| Compound | Symmetry | Functional | Volume [Å³ per atom] |
|---|---|---|---|
| NiAl2ZrN4 | R3m | r2SCAN | 10.7 |